Simulation summary

Within DFT (r2SCAN), triclinic Sn3TlSrK3 in #2 is found to have a net moment of 0.00 μB per atom.
Within HSEsol, rhombohedral Cu4CaP2 in #166 is found to have a computed band gap of 0.00 eV.
Within DFT (r2SCAN), monoclinic Ni3CoGe3Sb in #6 is found to have a bulk modulus of 139 GPa.
hexagonal Hf2BaRaO6 in #194 was studied in DD-r²SCANH with spin-orbit coupling, where its computed band gap equals 5.78 eV.
Within DFT (r2SCAN), monoclinic MnBr3 in #12 is found to have an energy of formation of -0.95 eV per atom.
Within DFT (r2SCAN), orthorhombic BaNaH3 in #74 is found to have a density of 3.41 g/cm³, an energy above competing phases of 24 meV/atom and a cohesive energy of 2.50 eV/atom.
Within DFT-PBE, monoclinic WHf2O7 in #5 is found to have a net moment of 0.00 μB per atom.
cotunnite-type BaF2 was studied in r²SCAN0, where its net moment equals 0.00 μB per atom.